1. bare Cu(111) slab, C atom (bonded to 2 H and O, and to Cu of the surface) of intact adsorbed HCHO, adsorbed at an areal density of 1.14/nm²: PBEsol ΔSCF on r2SCAN+rVV10 geometries (remark: not checked against measurements) chemical shift of the carbon 1s binding energy relative to carbon bound to 2 H and O in HCHO vapour, after adding the work function that the surface has before adsorption -5.29 eV
2. clean surface of InGaZnO4 in the amorphous phase, C atom (bonded to O and 2 C) of intact adsorbed hexafluoroacetylacetone (enol), adsorbed at an areal density of 0.86/nm²: HSE06 ΔSCF on r2SCAN+rVV10 geometries (remark: not checked against measurements; one small patch, and a learned potential made the glass; at best metastable, as a reacted form is lower; a bond of the surface opens) BE(C 1s) minus that of C bonded to O and 2 C in H(hfac) gas with non-H neighbors at 1.23, 1.43 and 1.54 Å -1.74 eV
3. amorphous SiO2 with 4.1 OH per nm², C atom (in C2H5Ga; bonded to 2 H, C and Ga) of the adsorbed product of the step O-H* + O-GaEt2* → (O)2GaEt* + C2H6 (earlier: GaEt3 binds at O-H and loses Et as C2H6), coverage 0.69 per nm²: HSE06 ΔSCF on r2SCAN+rVV10 geometries (remark: not checked against measurements; one small patch, and a learned potential made the glass; the surface is metastable, as it has a lower form; the product may have lower forms) core-level C 1s binding-energy shift (relative to C bonded to 2 H, C and Ga in gaseous GaEt3) 1.02 eV
4. SiO2 on 4H-SiC(0001) and (000-1), C atom (bonded to 1 H at 1.08 Å and 3 Si at 1.86 to 1.87 Å; bonded to the added H; 0.8 Å into the 4H-SiC from the interface at the C face (000-1) of 4H-SiC) at interstitial H (charge 0; spin moment 1 μB; 0.3 Å into the amorphous SiO2 from the interface at the C face (000-1) of 4H-SiC) in a stack: r2SCAN ΔSCF on HSE06 geometries (remark: atoms' shifts narrowly missed their lab check; one small model of the interface; the mean of any spin-split line) C 1s binding energy shift with respect to the same atom without the defect -0.24 eV
5. pristine C54 TiSi2(001), C atom (in C4F3; bonded to F and C, and to Si and Ti of the surface) of reacted hexafluorobutadiene (split into C4F3 (on Si and Ti) and 3 × F (on Ti)), adsorbed at an areal density of 0.64/nm²: r2SCAN ΔSCF on r2SCAN+rVV10 geometries (remark: not checked against measurements; the thin slab distorts; the surface is metastable, as it has a lower form; other products may be lower) C 1s CLS (reference: C bonded to 2 F and C in C4F6 gas, adsorbate-free surface WF added) -7.08 eV, initial-state C 1s CLS vs C bonded to 2 F and C in C4F6(g), with the adsorbate-free surface work function Φ added -3.19 eV, C 1s final-state shift vs. C bonded to 2 F and one C in gas-phase C4F6 after addition of the adsorbate-free substrate's work function -3.89 eV
6. bare W(110) slab, C atom (bonded to 2 H, C and S) of intact adsorbed EtSH, adsorbed at an areal density of 0.88/nm²: PBEsol ΔSCF on r2SCAN+rVV10 geometries (remark: not checked against measurements; at best metastable, as a reacted form is lower) core-level C 1s binding-energy shift (relative to C bonded to 2 H, C and S in gaseous EtSH, after adding the adsorbate-free surface's work function) -1.59 eV
7. hydroxylated hexagonal La2O3(0001) surface at a coverage of 10.0 OH nm⁻², C atom (in C2H5S; bonded to 2 H, C and S) of the adsorbed product of the step OH* + EtSH → SEt* + H2O, adsorbed at an areal density of 0.83/nm²: r2SCAN ΔSCF on r2SCAN+rVV10 geometries (remark: not checked against measurements; one of several forms of this termination; the surface is metastable, as it has a lower form; the product may have lower forms; a little less sure, as it converged slowly) core-level C 1s binding-energy shift (relative to C bonded to 2 H, C and S in gaseous EtSH) -2.23 eV, final-state (screening) part of the C 1s shift (relative to C bonded to 2 H, C and S in gaseous EtSH) -1.46 eV
8. HfO2(001) (monoclinic, clean surface), C atom (bonded to 2 H, O and C) of intact adsorbed EtOH, adsorbed at an areal density of 0.95/nm²: r2SCAN ΔSCF on r2SCAN+rVV10 geometries (remark: not checked against measurements; the surface is metastable, as it has a lower form; at best metastable, as a reacted form is lower) core-level C 1s binding-energy shift (relative to C bonded to 2 H, O and C in gaseous EtOH) 0.25 eV, initial-state part of the C 1s shift (relative to C bonded to 2 H, O and C in gaseous EtOH) 1.59 eV, final-state (screening) part of the C 1s shift (relative to C bonded to 2 H, O and C in gaseous EtOH) -1.34 eV
9. bare Ru(0001), C atom (bonded to 2 O and C, and to Ru of the surface) of intact adsorbed CF3COOH, coverage 0.99 per nm²: PBEsol ΔSCF on r2SCAN+rVV10 geometries (remark: not checked against measurements) C 1s CLS (reference: C bonded to 2 O and C in CF3COOH gas, adsorbate-free surface WF added) -4.70 eV
10. bare NiSi(010), in the setting Pnma, whose b is the shortest axis, C atom (in C4H10Al; bonded to 3 H and C; one of 2 alike) of reacted AlEt3 (split into C4H10Al (on Ni) and C2H5 (on Si)), coverage 0.89 per nm²: PBEsol ΔSCF on r2SCAN+rVV10 geometries (remark: not checked against measurements; the thin slab distorts; the surface is metastable, as it has a lower form; other products may be lower) core-level C 1s binding-energy shift (relative to C bonded to 3 H and C in gaseous AlEt3, after adding the adsorbate-free surface's work function) -1.14 eV
11. bare Mo(110) slab, C atom (bonded to 3 H and N, and to Mo of the surface) of intact adsorbed Ta(NMe2)5, adsorbed at an areal density of 0.89/nm²: r2SCAN ΔSCF on r2SCAN+rVV10 geometries (remark: not checked against measurements; partly dissociated, with a bond stretched by over 18%; at best metastable, as a reacted form is lower) C 1s binding energy shift relative to C bonded to 3 H and N in gas-phase Ta(NMe2)5, with the work function of the adsorbate-free surface added -0.60 eV, initial-state part of the C 1s shift (relative to C bonded to 3 H and N in gaseous Ta(NMe2)5, after adding the adsorbate-free surface's work function) 2.16 eV, final-state (screening) part of the C 1s shift (relative to C bonded to 3 H and N in gaseous Ta(NMe2)5, after adding the adsorbate-free surface's work function) -2.76 eV
12. hydroxylated wurtzite ZnO(0001), with 5.6 bridging OH per nm², C atom (bonded to 2 O and C, and to O of the surface) of intact adsorbed acetic acid, coverage 0.92 per nm²: PBEsol ΔSCF on r2SCAN+rVV10 geometries (remark: not checked against measurements; the slab has an unscreened polarization field; at best metastable, as a reacted form is lower; a bond of the surface opens) C 1s XPS chemical shift referenced to the C atom bonded to C and 2 O in the free AcOH molecule -3.21 eV
13. distorted cubic TaN(100) without adsorbates, C atom (bonded to 3 H and N; one of 6 alike) of intact adsorbed HfCp(NMe2)3, adsorbed at an areal density of 0.65/nm²: PBEsol ΔSCF on r2SCAN+rVV10 geometries (remark: not checked against measurements; the thin slab distorts; the surface is metastable, as it has a lower form; the slab is probably too thin, so it may be 0.4 eV off; a bond of the surface opens) ΔEB(C 1s) relative to gas-phase CpHf(NMe2)3 (C bound to 3 H and N), with Φ of the adsorbate-free surface added to the adsorbate's EB -1.25 eV
14. 4H-SiC (space group #186), O–P complex (O_i–P_Si), 4H polytype, charge -1, on the Si site with 4 C at 1.88 to 1.89 Å, atom: C with 3 Si at 1.86 to 1.98 Å, 1 P at 1.88 Å and 1 O at 2.28 Å, 1.9 Å from the defect: r2SCAN ΔSCF (remark: such values missed their lab check) C 1s BE shift referenced to the same crystallographic site in the pristine host -0.23 eV, C 1s XPS chemical shift vs. the mean of all carbon sites in the defect-free crystal -0.25 eV, initial-state contribution to the C 1s core-level shift relative to the same site in the perfect crystal -0.13 eV, core-hole screening component of the carbon 1s XPS chemical shift vs. the same crystallographic site in the defect-free crystal -0.10 eV
15. hydroxylated α-Al2O3(0001), with 15.3 bridging OH per nm², C atom (in C4H10Al; bonded to 2 H, C and Al; one of 2 alike) of the adsorbed product of the step O-H* + AlEt3 → O-AlEt2* + C2H6, coverage 0.73 per nm²: HSE06 ΔSCF on r2SCAN+rVV10 geometries (remark: not checked against measurements; the product may have lower forms) ΔBE(C 1s) vs. C bonded to 2 H, C and Al in AlEt3(g) -1.76 eV
16. bare Rh(111) slab, C atom (in C6H5CoO; bonded to H, 2 C and Co; one of 5 alike) of the adsorbed product of the step CoCp(CO)2 → Co(C5H5)(CO)* + CO*, adsorbed at an areal density of 1.01/nm²: RPBE ΔSCF on r2SCAN+rVV10 geometries (remark: not checked against measurements; the product may have lower forms; a charge-transfer final state, so the main line may lie higher) core-level C 1s binding-energy shift (relative to C bonded to H, 2 C and Co in gaseous CoCp(CO)2, after adding the adsorbate-free surface's work function) -1.44 eV
17. bare Co(0001), C atom (in C6H5S; bonded to H and 2 C, and to Co of the surface; C-C 1.43 to 1.44 Å, C-surface Co 2.04 Å; one of 2 alike) of reacted PhSH (split into C6H5S (on Co) and H (on Co)), coverage 1.19 per nm²: RPBE ΔSCF on r2SCAN+rVV10 geometries (remark: not checked against measurements; other products may be lower) core-level C 1s binding-energy shift (relative to C bonded to H and 2 C in gaseous PhSH, 1.39 and 1.39 Å from its heavy neighbours, after adding the adsorbate-free surface's work function) -1.15 eV
18. diamond cubic Si, C–Ga complex (C_i–Ga_Si), charge -1, atom: C with 3 Si at 1.75 to 1.81 Å, part of the defect: PBEsol ΔSCF on r2SCAN geometries (remark: such values missed their lab check; one k-point can split like atoms by about 0.3 eV) C 1s core-level shift with respect to C_Si in the 0 charge state -2.65 eV
19. bare TiN(100), C atom (bonded to H and 2 N; C-N 1.32 to 1.34 Å) of intact adsorbed 1,2,4-triazole, coverage 0.86 per nm²: r2SCAN ΔSCF on r2SCAN+rVV10 geometries (remark: not checked against measurements; a charge-transfer final state, so the main line may lie higher) core-level C 1s binding-energy shift (relative to C bonded to H and 2 N in gaseous triazole, 1.32 and 1.34 Å from its heavy neighbours, after adding the adsorbate-free surface's work function) -3.31 eV, final-state (screening) part of the C 1s shift (relative to C bonded to H and 2 N in gaseous triazole, 1.32 and 1.34 Å from its heavy neighbours, after adding the adsorbate-free surface's work function) -3.73 eV
20. bare RuAl (110) substrate, C atom (in C4H4S; bonded to H and 2 C, and to Ru of the surface) of reacted thiophene (rearranged), adsorbed at an areal density of 1.00/nm²: r2SCAN ΔSCF on r2SCAN+rVV10 geometries (remark: not checked against measurements; other products may be lower) core-level C 1s binding-energy shift (relative to C bonded to H and 2 C in gaseous thiophene, after adding the adsorbate-free surface's work function) -1.34 eV, initial-state part of the C 1s shift (relative to C bonded to H and 2 C in gaseous thiophene, after adding the adsorbate-free surface's work function) 1.65 eV, final-state (screening) part of the C 1s shift (relative to C bonded to H and 2 C in gaseous thiophene, after adding the adsorbate-free surface's work function) -2.99 eV
21. (100)-oriented Si0.5Ge0.5 with a bare surface (tilted dimers, p(2×2) superstructure), C atom (bonded to 3 H and C) of intact adsorbed acetic acid, adsorbed at an areal density of 0.82/nm²: r2SCAN ΔSCF on r2SCAN+rVV10 geometries (remark: not checked against measurements; one random arrangement of the alloy; less sure, as electrons probably drifted into a level that the hole pulls down) C 1s XPS chemical shift referenced to the C atom bonded to C and 3 H in the free AcOH molecule -0.21 eV, ΔBE_final-state(C 1s) vs. C bonded to 3 H and C in AcOH(g) -1.71 eV
22. bare Ir(111), C atom (in C6H5CoO; bonded to O and Co, and to Ir of the surface) of the adsorbed product of the step CoCp(CO)2 → Co(C5H5)(CO)* + CO*, coverage 0.98 per nm²: PBEsol ΔSCF on r2SCAN+rVV10 geometries (remark: not checked against measurements; the product may have lower forms) C 1s core-level shift (CLS) referenced to gaseous CpCo(CO)₂ (C bonded to O and Co) after addition of the adsorbate-free substrate's work function -1.48 eV
23. OH-terminated m-ZrO2(-111) (4.5 bridging OH nm⁻²), C atom (in C3H7Cl2Si; bonded to 2 H and 2 C) of reacted Si(nPr)Cl3 (split into C3H7Cl2Si (on O and Zr) and Cl (on Zr)), adsorbed at an areal density of 0.75/nm²: PBEsol ΔSCF on r2SCAN+rVV10 geometries (remark: not checked against measurements; other products may be lower) core-level C 1s binding-energy shift (relative to C bonded to 2 H and 2 C in gaseous Si(nPr)Cl3) -1.85 eV
24. clean CoSi2(111) with the surface stacking sequence Si/Co/Si, C atom (bonded to 2 H, N and C; one of 4 alike) of intact adsorbed SiH2(NEt2)2, adsorbed at an areal density of 0.91/nm²: PBEsol ΔSCF on r2SCAN+rVV10 geometries (remark: not checked against measurements; partly dissociated, with a bond stretched by over 18%; at best metastable, as a reacted form is lower) core-level C 1s binding-energy shift (relative to C bonded to 2 H, N and C in gaseous SiH2(NEt2)2, after adding the adsorbate-free surface's work function) -0.58 eV
25. bare Ge(100), with buckled dimers (p(2×2)), C atom (bonded to H, O and 2 C) of intact adsorbed iPrOH, coverage 0.78 per nm²: r2SCAN ΔSCF on r2SCAN+rVV10 geometries (remark: not checked against measurements; less sure, as electrons probably drifted into a level that the hole pulls down) core-level C 1s binding-energy shift (relative to C bonded to H, O and 2 C in gaseous iPrOH) -0.55 eV, final-state (screening) part of the C 1s shift (relative to C bonded to H, O and 2 C in gaseous iPrOH) -2.03 eV
26. Si3N4(0001) (β phase, OH: 6.0 nm⁻², NH: 6.0 nm⁻²), C atom (in C6H18HfN3; bonded to 3 H and N; one of 6 alike) of the adsorbed product of the step O-H* + Hf(NMe2)4 → O-Hf(NMe2)3* + HNMe2, adsorbed at an areal density of 0.67/nm²: HSE06 ΔSCF on r2SCAN+rVV10 geometries (remark: not checked against measurements; the surface is metastable, as it has a lower form; the product may have lower forms) C 1s core-level shift with respect to C bound to 3 H and N in gas-phase Hf(NMe2)4 0.06 eV
27. bare NiAl (110) substrate, C atom (bonded to 2 O and C) of intact adsorbed acetic acid, adsorbed at an areal density of 1.08/nm²: PBEsol ΔSCF on r2SCAN+rVV10 geometries (remark: not checked against measurements; at best metastable, as a reacted form is lower) C 1s CLS (reference: C bonded to 2 O and C in AcOH gas, adsorbate-free surface WF added) -2.60 eV